DFT results

1. Y3NiZn2Al3 in P-62m: r²SCAN density of states within about 0.2 eV of the Fermi level 0.606 states/eV per atom
2. MoTaCr2C4 in Pmm2, -1.5% uniaxial strain along [010]: DFT-LDA density of states within about 0.2 eV of the Fermi level 0.483 states/eV per atom
3. Ir2CoAl3 in P4/mmm: r2SCAN+SOC density of states within about 0.2 eV of the Fermi level 0.176 states/eV per atom, largest spin moment on one atom 0.685 μB, largest orbital moment on one atom, in size 0.020 μB
4. MoSe2 in P21/m, -1.2% biaxial strain in the (001) plane: r2SCAN+D3(BJ) (remark: doubtful: the average over energy may be far from the value at the Fermi level itself, and can even change the other way) density of states within about 0.2 eV of the Fermi level 0.167 states/eV per atom